formula  symmetry  system  theory  theoretical VBM–CBM gap [eV]  expt.
TiAl3-type InPd$_3$  I4/mmm, No. 139  started as I4/mmm (form 2)  DFT-PBEsol  0.00  -
tetragonal yttrium scandium indium nitride Y$_2$Sc$_2$InN$_5$  I4mm, No. 107  +2% biaxial strain in the (001) plane  DFT (r2SCAN)  0.72  -
CdI2-type Br$_2$Mg  -  -  PBE+D3(BJ)  4.38  band gap 8.2 eV
hexagonal La-Ni-Ga compound LaNi$_4$Ga  P-6m2, No. 187  -  DFT-PBEsol  0.00  -